Computed values

- interstitial O at the Σ27 35.4° asymmetric GB (1 4̄ 1)/(1̄1 4̄ 5) in fcc Cu, site ranked 48 of 91 from the most stable by a learned potential, 1.23 solute atoms per nm²: r2SCAN (remark: not checked against measurements) segregation energy relative to the most stable bulk Cu site (negative = bound) -0.80 eV